Computed values

| compound | symmetry | system | functional | remark | result |
|---|---|---|---|---|---|
| Sn2PtS6 | C2/m | - | rVV10 | - | volume 22.1 Å³ per atom |
| MgTi2Pt3 | P4/mmm | - | DFT (LDA) | - | density of states within about 0.2 eV of the Fermi level 0.848 states/eV per atom |
| Ti3Mg2 | R-3m | - | MACE-MPA-0 (machine-learned potential) | - | volume 19.0 Å³ per atom |
| WCo2Ni | P4/mmm | - | AM05 | - | volume 11.2 Å³ per atom |
| K2CdSnS4 | C2 | - | DFT-r2SCAN | - | hole mass (harmonic mean over directions) 0.981 m_e |
| Zr2Ag3 | P4/nmm | - | DFT-PBEsol | - | volume 18.7 Å³ per atom |
| Zn2SSe | Cm | - | DFT-PBEsol | - | energy of formation -0.74 eV per atom |
| Al2ZnGeO6 | R3 | - | rigid-ion Morse (force field) | - | volume 9.0 Å³ per atom |
| ScHf4Ti | Amm2 | under biaxial strain of +2.4% in the (100) plane | DFT-r2SCAN | - | volume 22.4 Å³ per atom |
| Ir2NiGa | P4/mmm | - | DFT-r2SCAN | - | volume 13.0 Å³ per atom |
| ScAgSi | P-6m2 | - | DFT-PBEsol | without LO-TO splitting | top optical phonon 320 cm⁻¹ |
| Pd2NiSn | P4/mmm | - | HSE12s | - | computed band gap 0.00 eV |